DFT-PBEsol gives N6 Nb1 Ti1 Zr4 in P4mm, No. 99 a volume of 11 Å³/atom.